r2SCAN predicts that rhombohedral La$_2$Fe$_3$Ni in R$\bar{3}$m has a first-neighbor distance r(Fe–Fe) of 2.60 angstrom, a shortest Fe–Ni bond length of 2.73 angstrom and a shortest La–Ni bond length of 3.06 angstrom. r2SCAN gives orthorhombic Ba$_2$VS$_3$F$_2$ in Pnma a shortest V–S bond length of 2.17 angstrom and a shortest Ba–F bond length of 2.65 angstrom. r2SCAN predicts that orthorhombic Ba$_2$Pd$_2$Sn in Immm has a resistivity × MFP, worst axis of 76.8 ×10⁻¹⁶ Ω m². r2SCAN predicts that monoclinic Au$_2$F in C2 has an interband part of Im ε(ω) at a photon energy of 0.5 eV of 0.59, an interband part of Im ε(ω) at a photon energy of 0.75 eV of 2.1, an interband part of Im ε(ω) at a photon energy of 1 eV of 6.7, an interband part of Im ε(ω) at a photon energy of 1.25 eV of 5.8, an interband part of Im ε(ω) at a photon energy of 1.5 eV of 4.9 and an interband part of Im ε(ω) at a photon energy of 2 eV of 4.5. r2SCAN gives hexagonal LaMgZn$_2$ in P6$_3$/mmc a magnitude of the Mg quadrupole coupling constant of 6.54 MHz, a highest pure quadrupole resonance frequency of magnesium of 1.96 MHz and a V$_{zz}$ at the Zn nucleus of 0.01 ×10²¹ V/m². r²SCAN+rVV10 gives C6H13N3O9S2 in P-1 a N 2p electron count per atom (filled states) of 4.0, a normalized first moment of the occupied N 2p projected density of states about the VBM of -6.55 eV, a S 3p electron count per atom (filled states) of 1.3 and a normalized first moment of the occupied S 3p projected density of states about the VBM of -5.93 eV. r2SCAN predicts that CaMo2Si2C in P4/mmm has an interband part of Im ε(ω) at a photon energy of 0.5 eV of 18, an interband part of Im ε(ω) at a photon energy of 0.75 eV of 22, an interband part of Im ε(ω) at a photon energy of 1 eV of 30, an interband part of Im ε(ω) at a photon energy of 1.25 eV of 27, an interband part of Im ε(ω) at a photon energy of 1.5 eV of 26 and an interband part of Im ε(ω) at a photon energy of 2 eV of 25. r²SCAN+rVV10 gives C10H11BrO2 in P21 an average Bader charge of C of 0.19 e, an average Bader charge of H of 0.05 e, an average Bader charge of O of -1.18 e and an average Bader charge of Br of -0.03 e.